Calculated properties

crystal & symmetry & functional & calculated band-gap energy [eV] \\
\hline
RbNaCdTe2 & I-4m2 & HSE & 1.85 \\